Computed values

Q: What does hybrid DFT (HSE06) give for triclinic PtSi<sub>3</sub>P<sub>2</sub> (P1)?
A: The calculated E<sub>g</sub> (direct) is 1.70 eV and the calculated band gap including spin-orbit coupling is 1.00 eV.

Q: What does hybrid DFT (HSE06) give for trigonal TiW<sub>2</sub>O<sub>8</sub> (P-3m1)?
A: The calculated E<sub>g</sub> (direct) is 3.99 eV.

Task: estimate the hybrid DFT (HSE06) result for CuAlP2Se6 (P312).
Answer: calculated band gap E<sub>g</sub> 1.73 eV

Q: What does DFT (r2SCAN) give for orthorhombic MgCu<sub>3</sub> (Pmmn)?
A: The mean atomic volume is 13.0 Å³ per atom.

Task: estimate the hybrid DFT (HSE06) result for monoclinic Sr<sub>7</sub>W<sub>4</sub>O<sub>19</sub> (C2/m).
Answer: calculated band gap E<sub>g</sub> 4.24 eV

Q: What does HSE06+D3 give for triclinic SiC<sub>3</sub>P<sub>4</sub>O<sub>12</sub>N<sub>8</sub>H<sub>20</sub> (P1)?
A: The calculated E<sub>g</sub> (direct) is 4.95 eV, the density ρ is 1.85 g/cm³ and the energy relative to competing phases is 158 meV atom⁻¹.

Task: estimate the r²SCAN+rVV10 result for the (130) facet of orthorhombic Sc<sub>4</sub>HgS<sub>2</sub> (Cmcm).
Answer: WF 3.49 eV

Q: What does DFT (r2SCAN) give for ZrGa26As27 (F-43m)?
A: The shear modulus G is 39 GPa and the elastic modulus is 98 GPa.